{"compound": "monoclinic Ag4In2SbAsSe8", "space_group": "Cm", "method": "HSE06 hybrid DFT", "ρ_calc [g cm⁻³]": 5.468, "mean nearest-neighbour (NN) spacing [angstrom]": 2.565, "unit-cell parameter a [angstrom]": 13.17, "b [angstrom]": 8.262, "c-axis lattice parameter [angstrom]": 8.313, "interaxial angle β in the conventional cell [deg]": 90.65}
{"compound": "Ti3Al", "space_group": "Pmmn", "system": "(100) surface, 9.2 Å film", "method": "EAM (force field)", "surface energy σ [J/m2]": 1.23}
{"compound": "tetragonal TaRuAu", "space_group": "I4mm", "method": "MACE-MPA-0 (machine-learned potential)", "single-crystal elastic constant C44 [GPa]": 88.20, "VRH Poisson's ratio": 0.339}
{"compound": "(101)-oriented tetragonal ZrW4Mo5 surface", "space_group": "P4/mmm", "system": "6.2 Å thick film", "method": "HSE06 hybrid DFT", "WF [eV]": 3.80}
{"compound": "tetragonal UCoP2", "space_group": "P4/nmm", "method": "optB86b-vdW", "net magnetization [μ_B/atom]": 0.30}
{"compound": "orthorhombic ZrRh8Sb2", "space_group": "Immm", "system": "Zr_i (q = 0), 33-atom supercell, elemental reference states", "method": "DFT (PBEsol)", "E_f [eV]": -2.95}
{"compound": "HgSe", "space_group": "Pmn21", "system": "(100) surface, 9.8 Å film", "experiment": "HgSe (F-43m): ionisation energy = 5.8 eV (photoelectric threshold)", "method": "DFT (PBEsol)", "ionization potential (IP) [eV]": 5.05}
{"compound": "UFe8Al4", "space_group": "C2/m, no. 12", "system": "neutral uranium antisite on the iron site (site 2 of 2), 26-atom supercell, referenced to the pure elements", "method": "PET-OMat-S (machine-learned potential)", "E_f [eV]": -0.92}
{"compound": "hexagonal YRh3Sn2", "space_group": "P6mm", "method": "DFT-LDA", "near-Fermi-level density of states (DOS, window half-width ≈ 0.4 eV) [states/eV per atom]": 0.346}
{"compound": "monoclinic TiNbSi4", "space_group": "C2/m", "method": "MS-PBEl", "remark": "doubtful: it includes the strain energy of another functional's geometry", "E_f [eV atom⁻¹]": -0.41}
{"compound": "Nb4AlC3", "space_group": "P63/mmc", "system": "Sn substituting for Al, 12.5% Sn", "method": "HSE06 hybrid DFT", "near-Fermi-level density of states (DOS, window half-width ≈ 0.4 eV) [states/eV per atom]": 0.259}
{"compound": "tetragonal ordered YCu4Al0.5Ga1.5", "space_group": "P-4m2", "method": "SevenNet-l3i5 (machine-learned potential)", "Voigt–Reuss–Hill shear modulus [GPa]": 32.37, "isotropic Young's modulus in the Voigt–Reuss–Hill (VRH) scheme [GPa]": 88.37, "highest phonon frequency at q = 0 for the cell used in the calculation [cm-1]": 384.8, "formation energy referenced to the I4/mmm phases of YCu4Al2 and YCu4Ga2 [meV atom⁻¹]": -4.838, "VRH Poisson's ratio": 0.365, "longitudinal sound velocity vl (polycrystalline) [km/s]": 4.580}
{"compound": "trigonal Ni2AuCuSn4", "space_group": "P-3m1", "method": "MACE-MPA-0 (machine-learned potential)", "lowest zone-center optical phonon frequency (negative if imaginary) [cm-1]": 57.95}
{"compound": "monoclinic La6CN2O3", "space_group": "C2/m", "method": "HSE06 hybrid DFT", "E_f [eV atom⁻¹]": -1.99}
{"compound": "YSc2RhAl3Si2", "space_group": "Amm2", "system": "neutral Si vacancy, 36-atom cell, from the pure elements", "method": "r2SCAN meta-GGA", "E_f [eV]": 2.61}
{"compound": "(101)-oriented tetragonal La2BiTe surface", "space_group": "I41/amd", "system": "11.6 Å thick film", "method": "DFT-LDA", "remark": "doubtful: it includes the strain energy of another functional's geometry", "surface energy σ [J/m2]": 0.85}
{"compound": "tetragonal ordered Ru2ZnSn0.5Ge0.5", "space_group": "P4/mmm", "system": "Pb_Sn, sublattice concentration 1/4", "method": "r2SCAN+rVV10+SOC", "near-Fermi-level density of states (DOS, window half-width ≈ 0.4 eV) [states/eV per atom]": 0.882}
{"compound": "rhombohedral ordered Mg0.25Cd0.75S0.5Se0.5", "space_group": "R3m", "method": "DFT (PBEsol)", "volume [A^3/atom]": 25.9}
{"compound": "orthorhombic ordered Ba0.5Sr0.5Ga2O4", "space_group": "Imm2", "system": "Sn_Ga, sublattice concentration 1/8", "method": "r2SCAN meta-GGA", "unit-cell parameter a [angstrom]": 8.392, "b [angstrom]": 9.400, "c-axis lattice parameter [angstrom]": 5.338, "mean dopant–neighbour distance over the 4 closest atoms [angstrom]": 2.053, "ΔV/V (per-atom volumes) [%]": 2.530}
{"compound": "tetragonal RbMnCl2Br", "space_group": "I4/mcm", "method": "HSE06 hybrid DFT", "calculated widest gap in the density of states around EF [eV]": 5.072, "calculated HOMO-LUMO gap [eV]": 5.072, "maximum atom-resolved spin moment [μ_B]": 4.578}
{"compound": "Ti6N2O", "space_group": "P-31m", "system": "neutral N vacancy, 27-atom cell, from the pure elements", "method": "r2SCAN meta-GGA", "E_f [eV]": 4.34}
{"compound": "(110)-oriented tetragonal BeGeN2 surface", "space_group": "I-42d", "system": "7.4 Å thick film", "method": "r2SCAN+SOC", "EA [eV]": 3.86}
{"compound": "diamond-cubic Ge", "space_group": "Fd-3m", "system": "Mo_Ge, sublattice concentration 1/54", "method": "PBE0", "remark": "doubtful: the step to a band edge, which was taken from another method's bands, may not hold here", "calculated widest gap in the density of states around EF [eV]": 1.609, "calculated HOMO-LUMO gap [eV]": 1.609}
{"compound": "cubic Ni2SiO4", "space_group": "Fd-3m", "system": "Pt_Ni, sublattice concentration 1/8", "method": "PBEsol+DMFT", "long-time d-shell moment in the paramagnet (maximum over sites) [μ_B]": 1.896, "largest instantaneous d-shell magnetic moment [μ_B]": 1.924}